formula  space group  functional  remark  hole mass (harmonic mean over directions) [m_e]
LiN3  R-3m  r²SCAN  doubtful  2.017